compound, case, functional, remark, transition-state energy (relative to the separated reactants) [eV], activation barrier (from the adsorbed state) [eV]
amorphous SiO2 with 4.1 OH per nm², "reaction [C5H13O2Si]* + Ru(tmm)(CO)3 → [C5H13O2Si]Ru(tmm)(CO)2* + CO (Ru(tmm)(CO)3 = tricarbonyl(trimethylenemethane)ruthenium) at a full inhibitor layer of trimethoxy(propyl)silane (bound by Si(nPr)(OMe)3 + H* → SiC5H13O2* + CH4O; 2.8 per nm²), less one molecule per cell,, 1.45 nm² cell", r²SCAN+rVV10, not checked against measurements; an unconfirmed saddle; one patch of a glass that a learned potential made; the slab has a lower form, 1.32, 2.16